Simulation summary

We ran PBEsol on HSE06 geometries on In on Hf's site next to Nb on Hf's site in monoclinic HfO2 (P21/c) (charge +1, spin 1/2, about C1 symmetry) and found that its spin population summed over all Hf atoms is -0.04 electrons, its spin population summed over all In atoms is 0.00 electrons, its spin population summed over all Nb atoms is 0.00 electrons and its spin population summed over all O atoms is 1.05 electrons. We ran r2SCAN on HSE06 geometries on Ta on Hf's site next to interstitial O in HfZrO4 (Pc) (polar orthorhombic phase, Hf and Zr in alternate (001) planes, charge -2, spin 1/2, about C1 symmetry) and found that its spin population summed over all Hf atoms is 0.05 electrons, its spin population summed over all O atoms is 0.25 electrons, its spin population summed over all Ta atoms is 0.65 electrons and its spin population summed over all Zr atoms is 0.05 electrons.